Calculations on P42/nmc-phase ZrO2 whose cation sites are 6.25% V and whose anion sites are 3.12% N (zero external stress, random alloy modelled by one Zr30V2O62N2 SQS) with HSE06 (remark: not checked against measurements) yield a calculated band gap (counting any defect levels) of 4.25 eV. With r2SCAN+rVV10, we obtain for an α-In2Se3-type monolayer of In2SSe2 (Se-In-S-In-Se from the bottom) (relaxed from a polar start, fourfold metal below and sixfold above) (remark: not checked against measurements) a calculated band gap of 1.28 eV. Calculations on a bilayer of GaSe-type GaInTe2 (Te-Ga-In-Te from the bottom) on GaSe-type GaInTe2 (Te-In-Ga-Te from the bottom) in AbbA BccB stacking (atomic planes listed from the bottom, A/B/C for anions and a/b/c for cations) with rev-vdW-DF2 with spin-orbit coupling (remark: not checked against measurements) yield a calculated band gap of 0.68 eV. With HSE06 on r2SCAN+rVV10 geometries, we obtain for the polar Pca2₁ phase of HfO2 with 12.5 cat.% Y and compensating vacancies on 3.12% of O sites (coherent with the (111) plane of the polar phase at 0% biaxial strain, in its own most stable orientation, one SQS supercell (Hf28Y4O62)) (remark: not checked against measurements) a calculated band gap (counting any defect levels) of 5.42 eV.